{"formula": "Cs2CuAuH6", "sg": "I4/mmm", "xc": "r²SCAN shifted to the HSE06 gap", "refractive index at 589 nm (across c)": 2.28, "refractive index at 589 nm (along c)": 1.88}
{"formula": "BaMg2InGa", "sg": "I4mm", "xc": "r²SCAN", "colour CIELAB (L*)": 80, "colour CIELAB (a*)": -1, "colour CIELAB (b*)": 9, "colour CIELAB (C*)": 10}
{"formula": "mercury telluride", "sg": "Pnma", "measured": "HgTe (F-43m): refractive index 3.7, electronic permittivity 14.4", "xc": "r²SCAN+rVV10 shifted to the HSE06 gap", "refractive index at long wavelengths": 3.45, "electronic permittivity": 11.9, "refractive index at 589 nm": 4.16, "birefringence at long wavelengths": 0.713, "birefringence at 589 nm": 0.617, "onset of direct absorption at 1 per μm [eV]": 1.00}
{"formula": "RbSrTiBr6", "sg": "Cc", "xc": "r²SCAN+U+rVV10", "electrons per atom (filled shells, Rb 4p)": 6.0, "band centre from the valence band top (filled shells, Rb 4p) [eV]": -10.06, "electrons per atom (filled shells, Ti 3d)": 2.4, "band centre from the valence band top (filled shells, Ti 3d) [eV]": -2.12, "electrons per atom (filled shells, Br 4p)": 5.6, "band centre from the valence band top (filled shells, Br 4p) [eV]": -2.41}
{"formula": "BiAlSe3", "sg": "Ama2", "xc": "r²SCAN+rVV10 shifted to the HSE06 gap", "refractive index at long wavelengths": 2.89, "electronic permittivity": 8.33, "refractive index at 589 nm": 3.29, "birefringence at long wavelengths": 0.041, "birefringence at 589 nm": 0.058, "onset of direct absorption at 1 per μm [eV]": 2.56}
{"formula": "MgMnUO6", "sg": "P4_2nm", "xc": "r²SCAN+U shifted to the HSE06 gap", "refractive index at 589 nm (across c)": 2.47, "refractive index at 589 nm (along c)": 2.56}
{"formula": "Pd3Te", "sg": "Fm-3m", "xc": "r²SCAN", "bulk modulus [GPa]": 146}
{"formula": "PuP2H8Cl6", "sg": "Fm-3m", "xc": "r²SCAN+rVV10", "magnetic moment [μB/atom]": 0.00}